With r²SCAN, we obtain for the (110) surface of Nb5Se4 (I4/m) a work function of 3.73 eV.
With RPBE, we obtain for a (001)-oriented surface of BiIn2Te3 (Immm, No. 71) a work function of 4.34 eV.
With r²SCAN, we obtain for the (112) surface of Zr2Cu2In (P42/mnm) a work function of 3.90 eV.
With r²SCAN, we obtain for a (312)-oriented surface of Mo2Si (I4/mcm, No. 140) a work function of 4.47 eV.
With r²SCAN, we obtain for a (100)-oriented surface of Mn4Al3 (C2/m, No. 12) a work function of 4.16 eV.
With r²SCAN, we obtain for a (113)-oriented surface of Pd5InP (P4/mmm, No. 123) a work function of 4.64 eV.
With r2SCAN+rVV10, we obtain for a (310)-oriented surface of La3PtI3 (I4_132, No. 214) a work function of 2.93 eV.
Calculations on a (130)-oriented surface of In3GeO6 (Cmc2_1, No. 36) with r²SCAN yield a work function of 5.51 eV.
With r²SCAN, we obtain for a (121)-oriented surface of Ba3Ag4Sn4 (Immm, No. 71) a work function of 3.33 eV.
With r²SCAN, we obtain for a (170)-oriented surface of CaNiIn2 (Cmcm, No. 63) (spin polarisation off) a work function of 3.27 eV.
Calculations on a (11-20)-oriented surface of SrAg5 (P6/mmm, No. 191) with r²SCAN yield a work function of 3.73 eV.
Calculations on a (100)-oriented surface of Hf4O (P2/m, No. 10) with r2SCAN+rVV10 yield a work function of 3.98 eV.
With r²SCAN, we obtain for a (013)-oriented surface of CeRuRh (Imma, No. 74) a work function of 3.23 eV.
Calculations on a (010)-oriented surface of HfTi2N2 (Immm, No. 71) with r2SCAN+rVV10 yield a work function of 3.18 eV.
With r²SCAN, we obtain for a (01-1)-oriented surface of Tc3Mn4Ga2 (P-1, No. 2) a work function of 3.69 eV.
With r²SCAN, we obtain for a (100)-oriented surface of ZrMnSi2 (Immm, No. 71) a work function of 4.10 eV.
With vdW-DF3-opt2, we obtain for a (40-3)-oriented surface of Nd2BC (C2/m, No. 12) a work function of 3.12 eV.
With r2SCAN+rVV10, we obtain for a (001)-oriented surface of Tb5HgSe4 (I4/m, No. 87) a work function of 3.07 eV.
With r2SCAN+rVV10, we obtain for a (510)-oriented surface of Hf5N2 (C2/c, No. 15) a work function of 4.11 eV.
Calculations on the (010) surface of HfGaGe (Cmcm) with r²SCAN yield a work function of 4.12 eV.
Calculations on a (0001)-oriented surface of HfTi2C2 (R-3m, No. 166) with PBEsol yield a work function of 4.47 eV.
With r²SCAN, we obtain for a (112)-oriented surface of ScPtAl5 (P4/mmm, No. 123) a work function of 4.54 eV.
With r2SCAN+rVV10, we obtain for a (001)-oriented surface of Pd5InSe2 (I4/mmm, No. 139) a work function of 5.15 eV.
Calculations on a (11-22)-oriented surface of Mo2Ni3Si Laves phase with r²SCAN yield a work function of 4.51 eV.